When the Mg–vacancy complex (Mg_Hf–V_O) in ordered Hf0.5Zr0.5O2 (Pc, no. 7) (polar orthorhombic phase, Hf and Zr in alternate (001) planes, charge +1, spin 1/2, on the O site with 2 Hf and 1 Zr at a mean 2.11 Å, about C1 symmetry, nucleus: O with 2 Hf at 2.15 to 2.22 Å and 2 Zr at 2.20 to 2.22 Å, 2.73 Å from the atom with the most spin) is calculated with DFT-HSE06 (remark: this charge is never the stable one), the isotropic hyperfine parameter a for ¹⁷O is -3.01 MHz, the ¹⁷O anisotropic hfi parameter (A∥ − a)/2 is -3.85 MHz, the ¹⁷O quadrupolar coupling constant CQ is -1.62 MHz, the η_EFG is 0.38, the spin density integrated over the atom's Voronoi cell is 0.019 electrons and the net s-electron spin within the atom's projector augmented-wave sphere is 0.001 electrons.
When La on Hf's site next to Zr on Hf's site in monoclinic HfO2 (P21/c) (charge +1, spin 1, about C1 symmetry, nucleus: O with 2 Hf at 2.05 to 2.11 Å, 1 O at 2.10 Å and 1 La at 2.34 Å, 3.36 Å from the atom with the most spin) is calculated with DD-PBE0 on HSE06 geometries, the isotropic hyperfine parameter a for ¹⁷O is -26.7 MHz, the ¹⁷O anisotropic hfi parameter (A∥ − a)/2 is -40.3 MHz, the ¹⁷O quadrupolar coupling constant CQ is -8.08 MHz and the spin density integrated over the atom's Voronoi cell is 0.486 electrons.
We ran r2SCAN on HSE06 geometries on Ca on Zr's site next to a vacancy of O in monoclinic ZrO2 (P21/c) (charge -1, spin 1/2, on the O site with 3 Zr at a mean 2.09 Å, about C1 symmetry, nucleus: O with 2 Zr at 1.99 to 2.03 Å and 1 Ca at 2.29 Å, 3.68 Å from the atom with the most spin) (remark: in a test radical the isotropic part was over 25% off the all-electron value) and found that its isotropic hyperfine parameter a for ¹⁷O is -7.37 MHz and its ¹⁷O anisotropic hfi parameter (A∥ − a)/2 is -1.79 MHz.
When the Ga–Si complex (Ga_Al–Si_Al) in alpha-Al2O3 (R-3c, no. 167) (charge 0, spin 1/2, about C3 symmetry, nucleus: O with 1 Si at 1.81 Å and 2 Al at 1.83 to 1.88 Å, 2.36 Å from the atom with the most spin, mean of 3 alike) is calculated with r2SCAN on HSE06 geometries (remark: this charge is never the stable one; in a test radical the isotropic part was over 25% off the all-electron value), the isotropic hyperfine parameter a for ¹⁷O is -47.0 MHz and the ¹⁷O anisotropic hfi parameter (A∥ − a)/2 is -4.92 MHz.